{"compound": "Zr2ON2", "space_group": "P1, #1", "method": "r²SCAN with spin–orbit coupling", "spin splitting ΔE_VB [meV]": 5, "SOC-induced conduction-band spin splitting [meV]": 0.00}
{"compound": "MgGe(BO3)2", "space_group": "R-3, #148", "method": "r²SCAN with spin–orbit coupling", "spin splitting ΔE_VB [meV]": 0.00, "valence-band spin-splitting constant [eV Å]": 0.00, "SOC-induced conduction-band spin splitting [meV]": 0.00, "spin-splitting coefficient α for conduction electrons [eV Å]": 0.00}
{"compound": "Ba4SbAsBr2", "space_group": "P2/m, #10", "method": "r²SCAN with spin–orbit coupling", "spin splitting ΔE_VB [meV]": 0.00, "valence-band spin-splitting constant [eV Å]": 0.00, "SOC-induced conduction-band spin splitting [meV]": 0.00, "spin-splitting coefficient α for conduction electrons [eV Å]": 0.00}
{"compound": "CuGaBr4 (copper gallium bromide)", "space_group": "P-42c, #112", "method": "r²SCAN with spin–orbit coupling", "spin splitting ΔE_VB [meV]": 0.00, "SOC-induced conduction-band spin splitting [meV]": 0.00}
{"compound": "LaInSn2Br8 (lanthanum indium tin bromide)", "space_group": "P2/m, #10", "method": "r²SCAN with spin–orbit coupling", "spin splitting ΔE_VB [meV]": 0.00, "valence-band spin-splitting constant [eV Å]": 0.00, "SOC-induced conduction-band spin splitting [meV]": 0.00, "spin-splitting coefficient α for conduction electrons [eV Å]": 0.00}
{"compound": "Rb2PbBe2F8 (rubidium lead beryllium fluoride)", "space_group": "R-3m, #166", "method": "r²SCAN with spin–orbit coupling", "spin splitting ΔE_VB [meV]": 0.00, "valence-band spin-splitting constant [eV Å]": 0.00, "SOC-induced conduction-band spin splitting [meV]": 0.00, "spin-splitting coefficient α for conduction electrons [eV Å]": 0.00}
{"compound": "Sr2Ag2TeSF2", "space_group": "P4mm", "method": "r²SCAN with spin–orbit coupling", "spin splitting ΔE_VB [meV]": 0.00, "valence-band spin-splitting constant [eV Å]": 0.11, "SOC-induced conduction-band spin splitting [meV]": 0.00, "spin-splitting coefficient α for conduction electrons [eV Å]": 0.20}
{"compound": "BiInCl4", "space_group": "C2/c", "method": "r²SCAN with spin–orbit coupling", "spin splitting ΔE_VB [meV]": 0.00, "valence-band spin-splitting constant [eV Å]": 0.00, "SOC-induced conduction-band spin splitting [meV]": 0.00, "spin-splitting coefficient α for conduction electrons [eV Å]": 0.00}
{"compound": "KSrBe2(BO3)2F", "space_group": "P63/m", "method": "r²SCAN with spin–orbit coupling", "spin splitting ΔE_VB [meV]": 0.00, "valence-band spin-splitting constant [eV Å]": 0.00, "SOC-induced conduction-band spin splitting [meV]": 0.00, "spin-splitting coefficient α for conduction electrons [eV Å]": 0.00}
{"compound": "RbTcF8 (rubidium technetium fluoride)", "space_group": "P4/nmm, #129", "method": "r²SCAN with spin–orbit coupling", "spin splitting ΔE_VB [meV]": 0.00, "valence-band spin-splitting constant [eV Å]": 0.00, "SOC-induced conduction-band spin splitting [meV]": 0.00, "spin-splitting coefficient α for conduction electrons [eV Å]": 0.00}
{"compound": "MgIn2Se4 (magnesium indium selenide)", "space_group": "P-1, #2", "method": "r²SCAN with spin–orbit coupling", "spin splitting ΔE_VB [meV]": 0.00, "valence-band spin-splitting constant [eV Å]": 0.00, "SOC-induced conduction-band spin splitting [meV]": 0.00, "spin-splitting coefficient α for conduction electrons [eV Å]": 0.00}
{"compound": "PbSbO2At", "space_group": "Cmcm, #63", "method": "r²SCAN with spin–orbit coupling", "spin splitting ΔE_VB [meV]": 0.00, "valence-band spin-splitting constant [eV Å]": 0.00, "SOC-induced conduction-band spin splitting [meV]": 0.00, "spin-splitting coefficient α for conduction electrons [eV Å]": 0.00}
{"compound": "cubic potassium cadmium fluoride", "space_group": "Pm-3m, #221", "method": "r²SCAN with spin–orbit coupling", "spin splitting ΔE_VB [meV]": 0.00, "valence-band spin-splitting constant [eV Å]": 0.00, "SOC-induced conduction-band spin splitting [meV]": 0.00, "spin-splitting coefficient α for conduction electrons [eV Å]": 0.00}
{"compound": "CsTl2IF2", "space_group": "P2_1/m, #11", "method": "r²SCAN with spin–orbit coupling", "spin splitting ΔE_VB [meV]": 0.00, "valence-band spin-splitting constant [eV Å]": 0.00, "SOC-induced conduction-band spin splitting [meV]": 0.00, "spin-splitting coefficient α for conduction electrons [eV Å]": 0.00}
{"compound": "TaN", "space_group": "I41md", "method": "r²SCAN with spin–orbit coupling", "spin splitting ΔE_VB [meV]": 300, "SOC-induced conduction-band spin splitting [meV]": 180}
{"compound": "TlSc(BO3)2", "space_group": "R-3", "method": "r²SCAN with spin–orbit coupling", "spin splitting ΔE_VB [meV]": 0.00, "valence-band spin-splitting constant [eV Å]": 0.00, "SOC-induced conduction-band spin splitting [meV]": 0.00, "spin-splitting coefficient α for conduction electrons [eV Å]": 0.00}